H–Si(111) (one H on each surface Si), ordered monolayer of the alkene C20H40 (Si-H* + R-CH=CH2 → Si-CH2CH2R*, R = octadecyl), 3.13 molecules per nm², 2 per cell by BEEF-vdW on rev-vdW-DF2 geometries (remark: this kind of calculation missed its lab check; such changes were mostly too negative) => work function shift ΔΦ on coating (vacuum-level step, excluding band bending) -0.68 eV
the reaction MoO2* → MoO* + O* on Mo(321) by optB88-vdW//rev-vdW-DF2 (remark: this method puts whole depositions too far uphill) => reaction energy for separately adsorbed reactants and products 0.12 eV
amorphous form of HfF₄, reaction Hf* + pyridine(g) → Hf(py)* (py = pyridine) at a top Hf atom (originally bonded to 6 F), 1.39 nm² cell by rev-vdW-DF2//r²SCAN+rVV10 (remark: not checked against measurements; one site of one small amorphous model) => reaction energy of the ligand's uptake -1.61 eV
Me2S2 adsorbed on α-cristobalite SiO2(101) with 4.9 single silanols per nm², coverage 0.61 per nm², intact by RPBE-D3//r²SCAN+rVV10 (remark: the same calculation in r2SCAN+rVV10 missed its lab check) => E_slab+ads − E_slab − E_ads,free -0.52 eV
polar o-Hf₀.₅Zr₀.₅O₂ with 3.12% of the cations replaced by Ca and 1.56% of the O sites left vacant as compensation, (001) film at -1% biaxial strain, one quasi-random Zr16Hf15CaO63 cell, uniform polarization reversal through the tetragonal structure by PBEsol (remark: the same calculation in r2SCAN+rVV10 missed its lab check; real films switch at far lower fields) => forward intrinsic coercive field (maximum-slope estimate from the switching path) 9.9 MV/cm, ideal coercive field from the steepest point of the switching energy profile, backward 8.3 MV/cm
InGaZnO₄ quenched into the amorphous state at 3 K ps⁻¹, H atom (neighbours Zn at 1.62 Å (which has 3 O), Zn at 1.69 Å (4 O); nearest O at 2.44 and 2.44 Å) at interstitial H (charge -1; as H on metal; nearest metals Zn at 1.6 Å, Zn at 1.7 Å, Ga at 2.7 Å, In at 2.9 Å and In at 3.3 Å) by LAK on r²SCAN geometries (remark: such values missed their lab check, which had only other elements; a learned potential made the glass; usually not the lowest form at this charge) => ²H quadrupolar coupling constant (C_Q) 0.049 MHz, η (EFG) 0.87
CoSi (cobalt monosilicide) (P2₁3), Sn(Co) defect by PBEsol + defect scattering theory (remark: not checked against measurements; only the initial slope, as a whole at.% may add far less; may not be converged with the cell's size) => specific residual resistivity (dilute limit) 2220 μΩ cm per at.%
polar orthorhombic (Pca21) Hf0.5Zr0.5O2 with Ba on 3.12% of the cation sites and compensating vacancies on 1.56% of the O sites, (111) film at 0% biaxial strain, one quasi-random Zr16Hf15BaO63 cell, single domain, axis 1 the long one and 3 along the polarization as counted from fluorite by PBEsol (remark: not checked against measurements) => elastic tensor component C11 358 GPa, elastic tensor component C22 352 GPa, elastic tensor component C33 353 GPa, elastic tensor component C23 117 GPa, elastic tensor component C13 110 GPa, elastic tensor component C12 137 GPa